elementary step SiClI* → SiI* + Cl* on the Si-terminated (011) surface of MnP-type RhSi (axes b < a < c)
functional: r2SCAN+rVV10//rev-vdW-DF2
remark: the same calculation in rev-vdW-DF2 missed its lab check
barrier height from the adsorbed reactant to the transition state: 0.38 eV

the reaction MoO2Cl2* → MoOCl2* + O* on Mo/N-terminated β-Mo2N(001)
functional: rev-vdW-DF2
remark: this method missed its lab check; it probably has a faster way to split
barrier height from the adsorbed reactant to the transition state: 1.68 eV
energy of the activated complex relative to the reactant in the gas phase: -3.76 eV

surface reaction CH2CHCHCH2O_ads → CH2CHCHCH2_ads + O_ads on single-crystal Ru(10-11)
functional: rev-vdW-DF2
remark: this method missed its lab check
barrier height from the adsorbed reactant to the transition state: 0.74 eV

Sc(CH3)I2(ads) → ScI2(ads) + CH3(ads) on mixed-terminated (Al/Sc) Al3Sc(111)
functional: r2SCAN+rVV10//rev-vdW-DF2
remark: the same calculation in rev-vdW-DF2 missed its lab check
barrier height from the adsorbed reactant to the transition state: 0.63 eV

the reaction Co(iPr-dad)2* → Co(iPr-dad)* + iPr-dad* on Si-terminated CoSi2(111), iPr-dad: 1,4-diisopropyl-1,4-diazabutadiene
functional: r2SCAN+rVV10//rev-vdW-DF2
remark: the same calculation in rev-vdW-DF2 missed its lab check; DFT didn't follow the whole path
barrier height from the adsorbed reactant to the transition state: 0.35 eV
energy of the activated complex relative to the reactant in the gas phase: -1.09 eV

the reaction SiCl2F* → SiClF* + Cl* on Si-terminated TaSi2(10-12)
functional: optB88-vdW//rev-vdW-DF2
remark: the same calculation in rev-vdW-DF2 missed its lab check
barrier height from the adsorbed reactant to the transition state: 0.20 eV

surface reaction CC(O)CO_ads → CC(C)O_ads + O_ads on single-crystal Mo(111)
functional: r2SCAN+rVV10//rev-vdW-DF2
remark: the same calculation in rev-vdW-DF2 missed its lab check
barrier height from the adsorbed reactant to the transition state: 0.91 eV

reaction Al(CH3CH(CH2)CH3)3* → Al(CH3CH(CH2)CH3)2* + CH3CH(CH2)CH3* on Al-terminated θ-CuAl2(001) precovered with 21.9 Cu per nm², 1.83 nm² cell
functional: optB88-vdW//rev-vdW-DF2
remark: the same calculation in rev-vdW-DF2 missed its lab check on clean surfaces' barriers; the layer has a lower arrangement that the search missed; the layer is metastable
barrier height from the adsorbed reactant to the transition state: 0.24 eV
energy of the activated complex relative to the reactant in the gas phase: -2.09 eV

CH3C(ads) → CH3(ads) + C(ads) on mixed-terminated (Ni/Si) NiSi(111)
functional: rev-vdW-DF2
remark: this method missed its lab check
barrier height from the adsorbed reactant to the transition state: 2.17 eV

dissociation of CO2* into CO* and O* on the Si-terminated (112) surface of tetragonal MoSi2 precovered with 7.3 O atoms/nm², 1.24 nm² cell
functional: rev-vdW-DF2
remark: this method missed its lab check on clean surfaces' barriers; the surface itself rearranges; the layer rearranges into a lower form than its reference; the layer has a lower arrangement that the search missed; counts from the reactant's rearranged layer; the top may be too high, as its layer is in a higher form than the reactant's; may include a further rebuilding of the surface; only an estimate, as no saddle converged
barrier height from the adsorbed reactant to the transition state: 1.05 eV
activation barrier for the back reaction starting from separately adsorbed products: 1.81 eV

reaction Al(CH3)2(Cp)* → Al(CH3)2* + (Cp)* on Al-terminated Al3Ta(110)
functional: RPBE//rev-vdW-DF2
remark: the barrier may be far too high, as the path may not begin at the reactant's lowest pose
barrier height from the adsorbed reactant to the transition state: 0.32 eV
energy of the activated complex relative to the reactant in the gas phase: 0.15 eV

BH3(ads) → BH2(ads) + H(ads) on acetylacetonate-covered Rh(111) (1.3 ligands/nm²), 1.57 nm² cell, acac: acetylacetonate
functional: rev-vdW-DF2
remark: this method missed its lab check on clean surfaces' barriers
barrier height from the adsorbed reactant to the transition state: 0.09 eV

reaction Al(N(CH3)2)2(EtCp)* → Al(N(CH3)2)(EtCp)* + N(CH3)2* on Al/Co-terminated CoAl(110)
functional: optB88-vdW//rev-vdW-DF2
remark: the same calculation in rev-vdW-DF2 missed its lab check
barrier height from the adsorbed reactant to the transition state: 0.99 eV
energy of the activated complex relative to the reactant in the gas phase: -2.22 eV

dissociation of adsorbed Cu(C2H4) into Cu* and C2H4* on Cu(111)
functional: rev-vdW-DF2
remark: this method missed its lab check
barrier height from the adsorbed reactant to the transition state: 0.79 eV

elementary step cyclo[CH(SiI2)CHCHCHCH]* ⟶ cyclo[CH(SiI)CHCHCHCH]* + I* on the Ni-terminated (100) facet of δ-Ni2Si in the cell setting b < a < c
functional: optB88-vdW//rev-vdW-DF2
remark: the same calculation in rev-vdW-DF2 missed its lab check
barrier height from the adsorbed reactant to the transition state: 0.06 eV

dissociation of adsorbed CH3NH into adsorbed CH2NH and an adsorbed H atom on Al-terminated γ-TiAl(110)
functional: RPBE//rev-vdW-DF2
barrier height from the adsorbed reactant to the transition state: 1.71 eV